formula; space group; method; remark; net magnetic moment μ [μ_B/atom]
Sc2InO; P63/mmc; DFT-r2SCAN; -; 0.00
monoclinic Sc4Pt2In5; P2/m; DFT-r2SCAN; -; 0.00
hexagonal Zr5Ga4; P63/mcm; r2SCAN+rVV10; the magnetic order is undecided; 0.05
hexagonal In3Sn10Bi3; P-62m; r2SCAN+rVV10; -; 0.00
monoclinic UZr5C6; C2/m; DFT-r2SCAN; -; 0.00
tetragonal CdZnGe2As4; I-4; vdW-DF-cx; -; 0.00
MnSn2O6; P42/mnm; DFT-r2SCAN; the magnetic order is undecided; 0.33
trigonal Mg2In2Te5; P-3m1; r2SCAN+rVV10; -; 0.00
Sb2O3; P212121; HSE06+D3; -; 0.00
rutile GeO2; P42/mnm; DFT-HSE06; -; 0.00
orthorhombic LiHgVO4; Cmcm; r2SCAN+U; -; 0.00
hexagonal KNi2In9; P6/mmm; DFT-PBEsol; -; 0.00
orthorhombic Co5Ni3; Cmmm; DFT-r2SCAN; -; 1.42
tetragonal La4In2O; I4/mmm; DFT-PBEsol; -; 0.00
orthorhombic HfAs; Cmcm; rev-vdW-DF2; -; 0.00
monoclinic Ti4CN; P21/c; DFT-r2SCAN; -; 0.00
hexagonal YPt2Au3; P-62m; DFT-r2SCAN; -; 0.00
monoclinic SbO2F; Cc; DFT-r2SCAN; -; 0.00
Ho2Hg; I4/mmm; rev-vdW-DF2; 4f moments left out; 0.30
tetragonal CaSiAs2; I-42d; DFT-HSE06; -; 0.00
Ni2GaSbO6; R3; r2SCAN+U; -; 0.00
tetragonal ZnIn2SnP4; I-4; r2SCAN+rVV10; -; 0.00
SrZnGe; P-6m2; DFT-r2SCAN; -; 0.00
orthorhombic NbRhP; Pnma; DFT-r2SCAN; -; 0.00
orthorhombic Ni3O2(BO3); Pbam; r2SCAN+U; -; 0.33
trigonal Mg2Ga2Te2S3; P-3m1; DFT-HSE06; -; 0.00
tetragonal HgIn2GeAs4; I-42m; r2SCAN+rVV10; -; 0.00
monoclinic Cu2MgSiTeSe3; Cm; DFT-r2SCAN; -; 0.00
orthorhombic NaBa4Cd3; Pmmm; DFT-r2SCAN; -; 0.00
orthorhombic LaSe2 (lanthanum diselenide); Immm; r2SCAN+rVV10; -; 0.00
orthorhombic Li2Sr2Zn; Immm; r2SCAN+rVV10; -; 0.00
orthorhombic Sc4O; Cmm2; DFT-r2SCAN; -; 0.00